First-principles data

Task: estimate the rev-vdW-DF2 on r²SCAN+rVV10 geometries result for the reaction Si-O + HBr → Si-Br + H-O of one molecule with one Si-O bond in SiOₓ (amorphous, x = 1.75, cell formula Si40O70) (for a representative 1.63 Å Si–O bond, attacked Si coordinated by 3 O and 1 Si, leaving O by 2 Si, Si–O–Si angle 147°) (remark: barely checked against measurements; the glass is a bond-switching model; probably about 0.2 eV too low, to judge by coupled cluster on molecules; the attacked bond doesn't fully break; a higher saddle may lie on the way).
Answer: relative TS energy ΔETS (w.r.t. the gas-phase reactant and guest-free glass) 1.53 eV and activation energy Ea from the lowest-energy pre-reaction state at the bond 0.67 eV

Q: What does DD-PBE0 give for O interstitial in amorphous In-Ga-Zn-O (In:Ga:Zn = 3:1:2) (remark: a learned potential made the glass; not checked against measurements, and a related check on crystals missed)?
A: The intersite standard deviation of the height of the (0/-2) level above the top of the valence band is 0.14 eV.

Task: estimate the r²SCAN result for an O atom (bonded to 1 In and 2 Ga; 2.92 Å from the defect) at interstitial H (charge +1; as a hydroxyl; nearest metals In at 2.5 Å, In at 2.7 Å, In at 2.9 Å, In at 3.2 Å and In at 3.3 Å) in indium gallium oxide (amorphous, 3 In per 1 Ga) (remark: such values missed their lab check; a learned potential made the glass).
Answer: C_Q(¹⁷O) 5.87 MHz and asymmetry parameter η of the electric field gradient tensor 0.17

Task: estimate the LAK ΔSCF on r²SCAN geometries result for amorphous indium gallium zinc oxide with an atomic ratio of In:Ga:Zn = 3:2:1 (free of defects) (remark: such values missed their lab check; a learned potential made the glass).
Answer: shift in the mean O 1s − Ga 2p binding-energy difference vs. crystalline β-Ga2O3, averaged over 8 quenched samples -0.34 eV, shift in the mean O 1s − Ga 2p binding-energy difference vs. crystalline β-Ga2O3, minimum over 8 quenched samples -0.39 eV, Δ(mean ΔBE O 1s − Ga 2p) vs crystalline β-Ga2O3, highest among 8 quenched samples -0.26 eV, between-sample variability (1 s.d.) of the shift in the mean O 1s binding energy referenced to Ga 2p, for 8 quenched samples 0.05 eV, change in the average core-level binding-energy difference O 1s minus In 3d from crystalline In2O3, average of 8 quenched samples 0.09 eV and ΔΔE_B(O 1s − In 3d), atom-averaged, relative to crystalline In2O3, lowest of 8 quenched samples 0.00 eV

Q: What does r²SCAN give for an O vacancy plus added NH near the interface between amorphous HfO2 and the amorphous InGa3Zn2O8 beneath it (0.2 Å into the a-HfO2 from interface 1) (remark: one site in one model; the passivant doesn't stay bonded at the defect; this method missed its lab check)?
A: The equilibrium O-H bond length, charge state +5 is 0.964 angstrom, the harmonic-approximation O-H stretch wavenumber ν̃ at q = +5 is 3745 cm-1, the O-H stretch wavenumber with anharmonic correction, charge +5 is 3559 cm-1, the harmonic O-D bond-stretching wavenumber, charge state q = +5 is 2726 cm-1 and the anharmonic O-D stretching frequency, charge state +5 is 2627 cm-1.

Q: What does HSE06 give for interstitial H near the Si(111)/SiO2 interface (0.1 Å from interface 1 in a-SiO2, bonded to 2 Si for q = +1 and to 1 Si for q = -1) (remark: one site in one model; a metastable level; its rebonding leaves an atom further out short of a bond; this method missed its lab check; includes rebonding)?
A: The E − Ev of Si for the vertical 0 → -1 transition is 1.24 eV, the reorganization energy in the final charge state, q = 0 → -1 is 0.73 eV and the configuration-coordinate difference ΔQ between the 0 and -1 charge states is 8.1 amu^½ Å.

Task: estimate the PBEsol result for the band of the antisymmetric Hf-O stretch of O bonded to two Hf and Ru (mixed with the antisymmetric Hf-O stretch of O bonded to three Hf and Ru; Ru-C stretch of CH bonded to two C and Ru; one mode per cell) at the reacting site after the step O-H* + RuCp2 → O-Ru(C5H5)* + CpH on hydroxylated m-HfO2(-111) surface (OH coverage: 2.3 nm⁻² terminal, 2.3 nm⁻² bridging) (slab model with a cell area of 1.3 nm²) (remark: such values missed their lab check in r2SCAN+rVV10; the product may have lower forms; less sure, as it couples to atoms that were held).
Answer: harmonic vibrational frequency 425 cm-1

Q: What does ωB97M-V/SMD//B3LYP-D4 give for the aqueous cleavage of the Si-Si bond of Si(OH)3-SiH2PH2 (a cluster model of phosphorus-doped silicon) by HF (3 extra explicit H2O, [etchant] = 1 M, associative pathway) (remark: this method missed its lab check)?
A: The electronic energy of the pre-reaction complex with respect to the separated reactants is -30.0 kJ/mol, the electronic energy of transition state 1 (silicon–fluorine bond formation) referenced to the infinitely separated reactants is -7.5 kJ/mol, the electronic energy of INT1 (adduct) relative to the isolated reactants is -31.2 kJ/mol, the ΔE‡_elec (separated reactants → TS2, Si–Si bond rupture) is 10.2 kJ/mol, the ΔEel(separated reactants → IM2, bond broken and new group on the central atom) is -6.1 kJ/mol and the ΔE(TS3, H transfer) relative to isolated reactants is 4.5 kJ/mol.